Computed values

We ran r²SCAN on an O atom (bonded to 3 In; 3.19 Å from the defect) at interstitial H (charge -1; as a hydroxyl; nearest metals Zn at 2.3 Å, Zn at 2.5 Å, In at 2.8 Å, Zn at 3.3 Å and In at 3.3 Å) in indium zinc oxide (amorphous, 1 In per 1 Zn) (remark: not checked against measurements; a learned potential made the glass; it may ionize in a larger cell; metals trap two of the electrons, and in HSE06 such forms are almost never as stable as charge +1; without the cell's charged background, about 0.2 eV higher per unit of positive charge; with the core hole its sign may differ) and found that its initial-state chemical shift of the O 1s binding energy from its mean in the defect-free film is -0.18 eV and its change in the atom's initial-state O 1s binding energy on introducing the defect is -0.19 eV. We ran LAK on r2SCAN geometries on a Zn atom (bonded to 4 O; 3.93 Å from the defect) at an O vacancy (charge +2; the missing O was bonded to 2 In and 2 Zn; nearest metals Zn at 2.1 Å, In at 2.3 Å, In at 2.3 Å, Zn at 2.4 Å and Zn at 3.5 Å) in amorphous 2:1:3 indium-gallium-zinc oxide (remark: such values missed their lab check; a learned potential made the glass; the sign means little, as η is near 1) and found that its C_Q(⁶⁷Zn) is -16.9 MHz. We ran ωB97X-D3(BJ) on the gas-phase reaction MoH2Cp2 + C6H5OH → MoH2(OC6H5)Cp + CpH (second reactant: a molecular model of a phenolic hydroxyl; surface modeled: an oxidised carbon mask, or a resist) and found that its Mo-O bond length in the first product (bond formed by the reaction) is 1.85 Å, its Mayer's bond order for the new molybdenum-oxygen bond in the first-listed product is 0.86, its q_Hirshfeld(Mo) in product 1 is 0.47 e, its r(H–C) for the bond formed in the second product is 1.11 Å and its Mayer bond order (MBO) of the newly formed H–C bond in the second product is 0.92. When HI* → H* + I* on F-precovered Ir(111) (13.6 F/nm²) (1.03 nm² cell) is calculated with harmonic transition-state theory on rev-vdW-DF2 (remark: this method missed its lab check on clean surfaces' barriers), the log10 kb (s⁻¹ per site, unit coverages) at 300 °C is 6.6. When Mo on the Al site (Mo(Al)) in Ir-Al compound IrAl (Pm-3m) is calculated with optB86b-vdW on r2SCAN geometries (remark: not checked against measurements), the defect formation energy of dissolved Mo, chemical potentials fixed by bulk Mo and bulk Al is 3.61 eV. We ran HSE06 on r2SCAN geometries on S-substituted cubic BN (F-43m) ([S] = 5.3×10²¹ cm⁻³, 6.25% of N sites) (periodic array of neutral dopants, at the undoped r2SCAN lattice, no spin-orbit coupling) (remark: not checked against measurements) and found that its centre of the S d level in the conduction band measured from the top of the valence band is 8.46 eV, its bottom of the S d level in the conduction band, measured from the valence band maximum is 8.26 eV, its top of the S d states in the conduction band, measured from the valence band maximum is 8.74 eV, its fractional occupation of the S d level in the conduction band is 0.0 % and its percentage sulfur character of the resonant S d level in the conduction band is 33 %. When a silicon vacancy (V_Si) in the vicinity of the Si(001)-Si4O5N2 interface (7.7 Å into the Si from interface 1, at a site bonded to 4 Si) is calculated with r²SCAN (remark: one site in one model; one charge is only metastable; the same calculation in HSE06 missed its lab check), the (-1/-2) charge transition level above the Si VBM is 0.82 eV. We ran binary-encounter-Bethe (BEB) theory on Hartree-Fock orbitals with an ωB97M-V threshold on gaseous Sc(NH2) (name: amidoscandium) (remark: not checked against measurements; its ionization threshold is unsure) and found that its k_ion (Maxwellian electrons, kBT = 2 eV) is 2.9e-15 m³/s, its k_ion (Maxwellian electrons, kBT = 3 eV) is 1.1e-14 m³/s, its k_ion (Maxwellian electrons, kBT = 5 eV) is 3.4e-14 m³/s and its k_ion (Maxwellian electrons, kBT = 10 eV) is 1e-13 m³/s. When the band of the symmetric C-H stretch of CH2 bonded to C and three Ru (one mode per cell) at the reacting site after the step ZnEt* → Zn* + Et* (earlier: ZnEt2 dissociates at its bond to Et) on bare Ru(0001) (1.0 nm² cell) is calculated with GGA-PBEsol (remark: such values missed their lab check in r2SCAN+rVV10; the product may have lower forms), the ν̃_harm is 2167 cm^-1. When an extra Ti atom in amorphous Si4O5N2 (Fermi level at mid-gap) is calculated with DD-PBE0 on r2SCAN geometries (remark: not checked against measurements; a learned potential made the glass; no lower charge was tried), the most stable charge state is 1 e. When the reaction AlCl3(g) + NH2* → NH(AlCl2)* + HCl(g) (exchange with a surface group; the two bonds swap partners) at a surface Al atom on H-precovered AlN(0001), reaction site excepted (H on three top atoms in four, a neighbouring Al bears H, 1.00 nm² cell) is calculated with HSE06-D3(BJ)//r2SCAN+rVV10 (remark: not checked against measurements; the surface rearranged as it relaxed), the overall reaction energy, from separated reactants to separated products is -0.80 eV. We ran HSE06 ΔSCF on r2SCAN+rVV10 geometries on a C atom (bonded to H and 2 C; one of 4 alike) of intact adsorbed benzotriazole on SiO2 (amorphous, dried, strained and exposed Si, free OH: 1.4/nm²) (coverage 0.69 per nm²) (remark: not checked against measurements; one small patch, and a learned potential made the glass; the surface is metastable, as it has a lower form) and found that its core-level C 1s binding-energy shift (relative to C bonded to H and 2 C in gaseous benzotriazole, a mean over 4 such atoms) is 0.78 eV. We ran HSE on Ta on the Ga site (Ta(Ga)) in luzonite Ga3AlAs4 (P-43m) (an ordered alloy) and found that its minimum stable charge state is 0.00 e. We ran RPBE on an ordered alloy with zinc at a site fraction x = 1/16 on the germanium sublattice of Ge (Fd-3m) (neutral Ge15Zn cell of symmetry F-43m, in tension along [111], other stresses relaxed) and found that its true axial stress σt under 1% tensile strain is 0.83 GPa, its true axial stress σt under 2.5% tensile strain is 2.21 GPa, its true axial stress σt under 5% tensile strain is 4.04 GPa, its true axial stress σt under 7.5% tensile strain is 6.06 GPa, its true axial stress σt under 10% tensile strain is 7.54 GPa and its true axial stress σt under 12.5% tensile strain is 8.92 GPa. We ran PBEsol on HSE06 geometries on Mo on In's site in bixbyite In2O3 (Ia-3) (charge +2, spin 1/2, on the In site with 6 O at a mean 2.19 Å, about C2 symmetry, nucleus: In with 6 O at 2.14 to 2.42 Å, 3.43 Å from the atom with the most spin, mean of 2 alike) (remark: the isotropic part lacks core polarization) and found that its isotropic hyperfine coupling constant a_iso for ¹¹⁵In is 88.2 MHz and its axial hyperfine parameter b for indium-115 (with A∥ = a + 2b) is 0.78 MHz. We ran DD-RSH-CAM on La on the Ge site (La(Ge)) in rutile GeO2 (remark: a charge may not be stable; this method missed its lab check on levels) and found that its 0–0 transition energy for electron capture starting from charge state 0 is 3.49 eV, its Franck–Condon shift for electron capture at charge 0 is 1.62 eV, its average phonon energy for electron capture in charge state 0 is 74 meV, its lower-bound estimate of the Huang–Rhys parameter S for electron trapping in charge state 0 is 22.0, its classical barrier height Eb for radiationless electron capture at defect charge 0 is 0.54 eV and its Eem (radiative e⁻ capture, initial charge 0) is 1.87 eV. When wurtzite AlN with Sr on 4.17% of the cation sites and Ge on 4.17% of the cation sites (stress-free, one quasi-random Al44Sr2Ge2N48 cell, uniform polarization reversal through the layered hexagonal structure) is calculated with HSE06 on r2SCAN+rVV10 geometries, the calculated bandgap energy (at the transition state) is 3.6 eV. When Ag on Mg's site in MgO (Fm-3m) (charge +2, spin 1/2, about D4h symmetry, nucleus: O with 1 Ag at 2.02 Å and 5 Mg at 2.15 to 2.27 Å, 2.02 Å from the atom with the most spin, mean of 4 alike) is calculated with PBEsol on HSE06 geometries, the isotropic part of the ¹⁷O hyperfine tensor is -9.03 MHz, the ¹⁷O anisotropic HFCC A_aniso (A∥ = A_iso + 2A_aniso) is -6.46 MHz, the electric quadrupole interaction constant eQV_zz/h of O-17 is -7.96 MHz and the spin-up minus spin-down electron count in the atom's Voronoi cell is 0.036 electrons. We ran rev-vdW-DF2//r2SCAN+rVV10 on Si2Cl6 adsorbed on a free monolayer of WS2 (coverage 0.72 per nm², intact) (remark: not checked against measurements) and found that its energy of adsorption, negative when adsorption is favorable is -0.46 eV. We ran r²SCAN on a Ga atom (bonded to 4 O; 3.82 Å from the defect) at an O vacancy (charge 0; the missing O was bonded to 3 In; nearest metals In at 1.7 Å, In at 1.9 Å, In at 2.0 Å, In at 3.6 Å and Zn at 3.7 Å) in amorphous 3:1:1 indium-gallium-zinc oxide (remark: not checked against measurements; a learned potential made the glass; with the core hole its sign may differ) and found that its initial-state chemical shift of the Ga 1s binding energy from its mean in the defect-free film is 0.09 eV and its change in the atom's initial-state Ga 1s binding energy on introducing the defect is 0.14 eV. When the gas-phase abstraction Ta((CH3)3CN)(N(CH3)2)3 + OH → Ta((CH3)3CN)(CH3NCH2)(N(CH3)2)2 + H2O is calculated with collision theory for hard spheres 5 Å across (remark: not checked against measurements; no saddle was found, and the real rate may be far lower), the log10 of an upper limit on the rate constant (cm³ molecule⁻¹ s⁻¹) at 100 °C in the high-pressure limit is -9.3, the log10 of an upper limit on the rate constant (cm³ molecule⁻¹ s⁻¹) at 200 °C in the high-pressure limit is -9.2, the log10 of an upper limit on the rate constant (cm³ molecule⁻¹ s⁻¹) at 300 °C in the high-pressure limit is -9.2 and the log10 of an upper limit on the rate constant (cm³ molecule⁻¹ s⁻¹) at 400 °C in the high-pressure limit is -9.1. We ran LAK on r2SCAN geometries on an O atom (bonded to 2 In and 1 Zn; to 2 In and 2 Zn without the defect; 3.13 Å from the defect) at an O vacancy holding one H (charge +1; as H on metal; the missing O was bonded to 3 In; nearest metals In at 1.7 Å, In at 2.0 Å, In at 3.3 Å, Zn at 3.5 Å and In at 3.6 Å) in indium zinc oxide (amorphous, 2 In per 1 Zn) (remark: such values missed their lab check; a learned potential made the glass; includes a lasting rearrangement of the glass) and found that its ¹⁷O quadrupolar coupling constant C_Q is 3.57 MHz. When vacancy-mediated Cu diffusion in Mo-Al compound Mo3Al (Pm-3n) (on Mo's site, paired with a vacancy of Mo, rich limits set by the pure elements or spontaneous vacancies, ignoring other compounds) is calculated with RPBE on r2SCAN geometries (remark: the same calculation in r2SCAN missed its lab check; an upper bound; diffusion in real samples may be far faster), the activation energy of diffusion with equilibrium vacancies, Mo-rich is 5.31 eV and the activation energy of diffusion with equilibrium vacancies, Al-rich is 5.00 eV. When the aqueous cleavage of the Ge-O bond of Ge(OH)3-OGe(OH)3 (a cluster model of GeO2) by HF2⁻ (1 further explicit water, etchant at 1 mol/L, associative path) is calculated with ωB97M-V/C-PCM//B3LYP-D4 (remark: this method missed its lab check; the change with temperature is unreliable; with so few waters the barrier may be far off), the decadic logarithm of the Eyring–Polanyi rate per bond in s⁻¹ at 80 °C with etchant at 1 mol dm⁻³ is 9.6.